crystal  space group  functional  remark  highest zone-center phonon [cm-1]
Ga3PAsSb  P3m1  PET-OMat-S (machine-learned potential)  without LO-TO splitting  334
Bi3SbSeTe5  Pm  PET-OMat-S+D3(BJ) (machine-learned potential)  without LO-TO splitting  157